Within DFT (r2SCAN), V2NiPd6 (space group Fmmm, no. 69) is found to have a volume dependence of the magnetic moment, ∂ln m/∂ln V of 2.42 and a bulk modulus of 181 GPa.
La2Ir2In (space group C2/c, no. 15) was studied in DFT (r2SCAN), where its first-neighbor distance r(Ir–Ir) equals 2.56 Å, its nearest-neighbour Ir–In distance equals 2.80 Å and its nearest-neighbour La–Ir distance equals 2.99 Å.
Within DFT (r2SCAN), ScMg4 (space group I4/mmm, no. 139) is found to have a CIELAB lightness L* of 88, a CIELAB a* of 0.00, a color parameter b* of -2 and a C* (CIELAB color) of 2.
Sr6PdAg2 (space group P2_1/c, no. 14) was studied in DFT (r2SCAN), where its partial DOS of Sr 4d states at EF per eV and Sr atom equals 0.63, its partial DOS of Pd 4d states at EF per eV and Pd atom equals 0.045 and its partial DOS of Ag 4d states at EF per eV and Ag atom equals 0.019.
Within r²SCAN+rVV10, ZrTeSe (space group C2/m, no. 12) is found to have a wavelength of the dip in reflectivity of 420 nm and a minimum reflectance of the dip of 23 %.
Ag3V4O12 (space group P1) was studied in DFT (r2SCAN), where its stiffness coefficient c24 equals -5.2 GPa, its stiffness coefficient c25 equals 0.1 GPa, its stiffness coefficient c26 equals -10.3 GPa, its stiffness coefficient c34 equals -12.7 GPa, its stiffness coefficient c35 equals 16.9 GPa and its stiffness coefficient c36 equals -1.1 GPa.
Zr4Mo3 (space group P6/mmm, no. 191) was studied in DFT (r2SCAN), where its hyperbolic bandwidth equals 0.00 eV and its average interband ε₂ between 800 and 2500 nm equals 52.
Within r²SCAN+rVV10, AgNb2Te4 (space group Pm) is found to have a theoretical energy gap including spin-orbit interaction of 0.00 eV.